First-principles data

trigonal YOF, point defect Be(Y) by hybrid DFT (HSE06) => distance from the Be atom to its nearest neighbour, O (charge -1) 1.60 Å, displacement of the Be atom from the lattice site (charge -1) 1.04 Å
amorphous multicomponent oxide with In, Ga and Zn cations in a mole ratio of 1:4:1, O atom (bonded to 2 Ga and 1 Zn; 3.07 Å from the defect) at interstitial H (charge -1; as a hydroxyl; nearest metals Zn at 2.3 Å, Ga at 2.3 Å, In at 2.5 Å, Ga at 2.8 Å and Ga at 3.0 Å) by LAK on r²SCAN geometries (remark: such values missed their lab check; a learned potential made the glass; metals trap two of the electrons, and in HSE06 such forms are almost never as stable as charge +1) => quadrupole coupling C_Q of ¹⁷O 5.82 MHz
am-SiO2 with a surface OH concentration of 4.1 per nm², C atom (in C6H18N3Ta; bonded to 3 H and N; one of 6 alike) of the adsorbed product of the step O-H* + O-Ta(NMe2)4* → (O)2Ta(NMe2)3* + HNMe2 (earlier: Ta(NMe2)5 binds at O-H and loses NMe2 as HNMe2), coverage 0.69 per nm² by r²SCAN+rVV10 (remark: one small patch, and a learned potential made the glass; the surface is metastable, as it has a lower form; the product may have lower forms) => shortest bond length C-H 1.08 Å, longest bond length C-H 1.10 Å, bond length C-N 1.46 Å, height above the adsorbate-free surface's top heavy atom 2.7 Å
cluster of 6 rhenium atoms on an octahedrally coordinated (1T) HfS2 monolayer, lowest flat-lying form by r²SCAN+rVV10 (remark: the flat form isn't level) => shortest Re-Re distance within the cluster 2.24 Å, shortest distance to a surface S atom 2.25 Å, net Bader charge on the cluster 1.21 e, net Hirshfeld spin moment on the cluster 0.1 μB, adhesion energy against the free cluster frozen in this shape (positive if bound) 7.47 eV
initially bare Cu(110), then modified (added S: 5.6 per nm²), recoil ejection of S from the surface, kick along the outward normal to the S atom, which has 5 S-Cu bonds to the surface and is outermost, 0.72 nm² cell at 0 K, one trajectory after a recoil of 5.351 eV by r²SCAN molecular dynamics => force pulling the S back (at 9.41 fs) 2.44 eV/Å, force pulling the S back (at 20.47 fs) 3.09 eV/Å, force pulling the S back (at 34.8 fs) 2.13 eV/Å, force pulling the S back (at 50.97 fs) 1.16 eV/Å, force pulling the S back (at 75.64 fs) 0.58 eV/Å, force pulling the S back (at 109.61 fs) 0.19 eV/Å
α-Al2O3, nearest-neighbor La(Al)–Ca(Al) pair, charge 0, spin 1/2, about C1 symmetry, nucleus: Al with 6 O at 1.86 to 1.99 Å, 1.86 Å from the atom with the most spin by r²SCAN on HSE06 geometries => net spin on the atom (in its Voronoi cell) -0.005 electrons
Sr-doped InGaZnO4 (R3m, 11.1% of Zn sites substituted, 1.4×10²¹ cm⁻³), crystal with Ga and Zn in separate layers, periodic array of neutral dopants, at the undoped r2SCAN lattice, no spin-orbit coupling by LAK on r²SCAN geometries (remark: not checked against measurements) => shift of the valence band edge on doping (aligned at the host's cores) -0.074 eV, spectral weight kept by the valence band edge 85 %, share of the valence band edge on Sr 0.7 %, shift of the conduction band edge on doping (aligned at the host's cores) 0.081 eV, spectral weight kept by the conduction band edge 95 %, share of the conduction band edge on Sr 0.5 %
NbSi2 (P6222), Y migration by the vacancy mechanism, on Nb's site, paired with a vacancy of Nb by optB86b-vdW on r²SCAN geometries (remark: not checked against measurements) => solute-vacancy binding energy (positive if they attract) 0.24 eV
amorphous multicomponent oxide with In, Ga and Zn cations in a mole ratio of 2:3:1, mean spectrum of 8 random O atoms, defect-free, quenched sample 6, 1 eV broadening, energy scale calibrated to ZnO's measured peak by r²SCAN with a full core hole (remark: such values missed their lab check; a learned potential made the glass) => onset of the O K-edge absorption (where the cross-section reaches 0.25 Mb) 532.22 eV, centroid of the O K-edge absorption (over 528 to 548 eV) 538.49 eV, peak energy of the O K-edge absorption (the only peak) 535.0 eV
a-Si:H with C_H = 10 at.% (simulation cell: H12Si108), reaction Si-H + HBr → Si-Br + H2 of one molecule with one Si-H bond, at one 1.5 Å bond picked for a low product, with the attacked Si bonded to 1 H and 3 Si, and the leaving H to 1 Si by transition-state theory on r²SCAN+rVV10 (remark: not checked against measurements; a learned potential made the glass; some cells of the glass have a lower form; may be several orders of magnitude too high; no tunnelling or back reaction) => log10 of the rate per bond in s⁻¹ (in equilibrium with the gas at 1 bar, 25 °C) -10.6
a-InGaO (In:Ga = 1:2), O atom (bonded to 1 In and 2 Ga; 2.91 Å from the defect) at an O vacancy (charge 0; the missing O was bonded to 3 Ga; nearest metals Ga at 1.6 Å, Ga at 1.7 Å, Ga at 2.3 Å, Ga at 2.9 Å and Ga at 3.1 Å) by DFT (r2SCAN) (remark: not checked against measurements; a learned potential made the glass; with the core hole its sign may differ) => initial-state O 1s binding-energy shift (relative to its element's mean in the defect-free film) 0.18 eV, initial-state O 1s binding-energy shift (relative to the same atom without the defect) -0.19 eV
wurtzite BeO, nearest-neighbor Li(Be)–B(Be) pair, charge 0, atom: B with 4 O at 1.45 to 1.53 Å, part of the defect by HSE06 ΔSCF on r²SCAN geometries (remark: such values missed their lab check, which had only other elements) => core-level B 1s binding-energy shift (relative to B on Be's site at charge +1) -0.75 eV
the gas-phase protolysis Ir(OH)3F3 + H2O → Ir(OH)4F2 + HF by ωB97M-V//ωB97X-D3(BJ) (remark: this method missed its lab check on transition metals' reaction enthalpies; strong spin-orbit coupling is left out) => reaction enthalpy at 298 K 3.0 kJ/mol, Gibbs energy of reaction at 100 °C and 1 bar 2.2 kJ/mol, Gibbs energy of reaction at 200 °C and 1 bar 1.9 kJ/mol, Gibbs energy of reaction at 300 °C and 1 bar 1.4 kJ/mol, Gibbs energy of reaction at 400 °C and 1 bar 0.8 kJ/mol
bare Ni(111), ordered monolayer of the thiol C11H24S (R-SH → RS* + ½ H2, R = undecyl), 5.5 molecules per nm², 2 per cell by optB88-vdW on rev-vdW-DF2 geometries (remark: not checked against measurements) => reaction energy per molecule (from the uncoated surface and the gas, negative if favourable) -2.85 eV
C on Si's site near the interface of nitrided SiO2 on the polar faces of 4H-SiC, 1.9 Å into the amorphous SiO2 from interface 2, the C face, (000-1), of 4H-SiC against nitrided SiO2, at a site bonded to 4 O by hybrid DFT (HSE06) (remark: one site in one model; this method missed its lab check; includes rebonding) => vertical level above valence band of 4H-SiC (charge +1 to 0) 2.87 eV, relaxation energy after the vertical transition (charge +1 to 0) 2.32 eV, mass-weighted displacement ΔQ between the charge states (+1/0) 7.7 amu^½ Å
AlN, point defect Pt(Al), charge +1, spin 1, about C3v symmetry, nucleus: Al with 4 N at 1.88 to 1.94 Å, 3.22 Å from the atom with the most spin, mean of 3 alike by hybrid DFT (HSE06) => quadrupole coupling eQVzz/h of ²⁷Al 3.91 MHz, field-gradient asymmetry η 0.84, net spin on the atom (in its Voronoi cell) 0.004 electrons, net s spin on the atom (in its PAW sphere) 0.001 electrons, net p spin on the atom (in its PAW sphere) 0.002 electrons, net d spin on the atom (in its PAW sphere) 0.001 electrons
beta-Si3N4, nearest-neighbor Ti(Si)–C(Si) pair, charge +1, spin 1/2, about C1 symmetry, nucleus: Ti with 4 N at 1.85 to 1.97 Å, part of the defect, 3.33 Å from the atom with the most spin by r²SCAN on HSE06 geometries (remark: not checked against measurements) => quadrupole coupling eQVzz/h of ⁴⁷Ti 40.3 MHz
HCOO adsorbed on Rh(211) precovered with 5.6 Cl per nm², 1.07 nm² cell by rev-vdW-DF2 => net Bader charge on the adsorbate -0.50 e, work function change on adsorption -0.25 eV, highest harmonic wavenumber of the adsorbate 2947 cm-1
a free-standing (100) film of 6 cation layers cut from α-PbO2-type (Pbcn) TiO2, indexed on a 4.5 × 5.5 × 4.9 Å cell, with 1 HF taken up on each face per 27 Å² cell by LDA on r²SCAN+rVV10 geometries (remark: not checked against measurements) => surface energy (mean of both faces, relative to the crystal and free HF at 0 K) 0.26 J/m2, energy change from the bare film (per HF taken up, negative if favorable) -2.104 eV
Si(001)-(2×1):H surface (termination intact outside the sites involved), band of the antisymmetric deformation of CH3 bonded to Si (2 modes per cell) at the reacting site after the step SiH3CH3(g) → SiH3* + CH3* (at the two atoms of one dimer (bare Si and bare Si)), 2.4 nm² cell by r²SCAN+rVV10 (remark: the product may have lower forms) => harmonic wavenumber (intensity-weighted mean) 1435 cm-1, harmonic wavenumber with D in place of H 1036 cm-1
isolated Re adatom on the bare TaC(100) surface, unreacted with the surface by RPBE (remark: the same calculation in r2SCAN+rVV10 missed its lab check) => binding energy against the free atom (positive if bound) 3.63 eV
hexagonal La2O3, S(i) diffusion, path: the lowest for long-range travel within one plane, charge +2 by hybrid DFT (HSE06) (remark: a rival form or path lies close; not checked against measurements) => lowest principal value of the saddle's elastic dipole less the ground state's orientation average (positive if it expands the crystal) -7.7 eV, middle principal value of the saddle's elastic dipole less the ground state's orientation average (positive if it expands the crystal) 3.9 eV, highest principal value of the saddle's elastic dipole less the ground state's orientation average (positive if it expands the crystal) 21.6 eV
GaAlAs2 (P-4m2) with Si on 12.5% of the Ga sites (1.4×10²¹ cm⁻³), ordered alloy, periodic array of neutral dopants, at the undoped r2SCAN lattice, no spin-orbit coupling by HSE06 on r²SCAN geometries (remark: not checked against measurements) => band velocity relative to the undoped band's (corrected for the array's band folding, at the Fermi surface) 1, spectral weight kept by the unfolded band (at the Fermi surface) 88 %, share of the band on Si (at the Fermi surface) 11 %, share of the band on the replaced atom before doping (at the Fermi surface) 6.1 %
a-InZnO (In:Zn = 1:2), O atom (bonded to 4 In; 3.79 Å from the defect) at interstitial H (charge +1; as a hydroxyl; nearest metals Zn at 2.2 Å, In at 2.5 Å, In at 2.7 Å, Zn at 2.8 Å and Zn at 2.9 Å) by LAK on r²SCAN geometries (remark: such values missed their lab check; a learned potential made the glass; the sign means little, as η is near 1) => quadrupole coupling C_Q of ¹⁷O -2.08 MHz
amorphous multicomponent oxide with In, Ga and Zn cations in a mole ratio of 10:1:1, In atom (bonded to 4 O; to 5 O without the defect; 3.63 Å from the defect) at an O vacancy (charge +2; the missing O was bonded to 2 In and 1 Zn; nearest metals Zn at 1.7 Å, In at 2.5 Å, In at 2.6 Å, In at 3.4 Å and In at 3.5 Å) by LAK on r²SCAN geometries (remark: such values missed their lab check, which had only other elements; a learned potential made the glass) => quadrupole coupling C_Q of ¹¹⁵In -284 MHz
Al(CH3)3* → Al(CH3)2* + CH3* step on a mixed Al/Sc-terminated Al3Sc(111) slab carrying 8.6 co-adsorbed CH3 per nm² beforehand, 1.16 nm² cell by rev-vdW-DF2 (remark: this method missed its lab check on clean surfaces' barriers; the barrier may be too high, as the path starts above the reactants' lowest state) => activation barrier from the adsorbed reactant 2.00 eV, reverse activation barrier from the separately adsorbed products 0.86 eV, energy of the transition state relative to the gas-phase reactant 1.39 eV
a-GaZnO (Ga:Zn = 5:1), O atom (bonded to 3 Ga; 3.60 Å from the defect) at an O vacancy (charge 0; the missing O was bonded to 3 Ga and 1 Zn; nearest metals Ga at 1.6 Å, Ga at 1.8 Å, Ga at 2.1 Å, Zn at 2.7 Å and Ga at 3.5 Å) by HSE06 on r²SCAN geometries (remark: such values missed their lab check; a learned potential made the glass) => quadrupole coupling C_Q of ¹⁷O 5.98 MHz
perovskite-type BaTiO3 containing 4 K on Ba sites and 4 Ta on Ti sites per 8 formula units, one quasi-random cell, stress-free, space group Cc, pseudocubic axes a ≤ b ≤ c by PBEsol on r²SCAN+rVV10 geometries (remark: not checked against measurements) => mean Born effective charge of Ti along a 6.50 e, mean Born effective charge of Ti along b 6.21 e, mean Born effective charge of Ti along c 6.21 e, mean Born effective charge of Ta along a 8.25 e, mean Born effective charge of Ta along b 8.04 e, mean Born effective charge of Ta along c 8.04 e
NaCl-type Zn0.67Mg0.33O with Sc on 12.5% of cation sites, compensated by 6.25% cation-site vacancies, stress-free, one quasi-random Zn23Mg16Sc6O48 cell by r²SCAN+rVV10 (remark: not checked against measurements) => lattice constant a 4.263 Å
NiCl2(a) → NiCl(a) + Cl(a) on Si-terminated NiSi2(111) predosed to a coverage of 7.8 H atoms/nm², 1.15 nm² cell by harmonic transition-state theory on r²SCAN+rVV10//rev-vdW-DF2 (remark: the same calculation in rev-vdW-DF2 missed its lab check on clean surfaces' barriers; the layer rearranges into a higher form than its reference, and a lower one may exist) => log10 of the reaction probability per collision from the gas (300 °C, if the layer doesn't block it) 0.0
amorphous In-Ga oxide (In:Ga = 2:1), O atom (bonded to 2 In and 2 Ga; 2.84 Å from the defect) at an O vacancy holding one H (charge -1; as H on metal; the missing O was bonded to 3 In and 1 Ga; nearest metals In at 1.9 Å, Ga at 2.1 Å, In at 2.1 Å, In at 2.6 Å and In at 3.3 Å) by HSE06 on r²SCAN geometries (remark: such values missed their lab check; a learned potential made the glass; the structure isn't a minimum in HSE06; it may ionize in a larger cell; metals trap two of the electrons, and in HSE06 such forms are almost never as stable as charge +1) => quadrupole coupling C_Q of ¹⁷O 2.38 MHz
a-InGaO (In:Ga = 3:1), O atom (bonded to 2 In and 1 Ga; 2.82 Å from the defect) at an O vacancy holding one H (charge +1; as H on metal; the missing O was bonded to 4 In; nearest metals In at 2.0 Å, In at 2.2 Å, In at 2.4 Å, In at 2.6 Å and In at 3.3 Å) by HSE06 on r²SCAN geometries (remark: such values missed their lab check; a learned potential made the glass) => quadrupole coupling C_Q of ¹⁷O 3.91 MHz